## H4 K4 S3 Te1 (space group #1)
r2SCAN meta-GGA results
effective mass of electrons: 0.41 m₀

## Al2 As2 Ga1 P1 (space group #119)
r2SCAN meta-GGA results
effective mass of electrons: 0.34 m₀

## Cl2 Cs2 F4 Se1 (space group #87)
GGA-PBEsol results
remark: doubtful
effective mass of electrons: 2.01 m₀

## Al1 Cu2 S4 Tl1 (space group #82)
r2SCAN meta-GGA results
effective mass of electrons: 0.11 m₀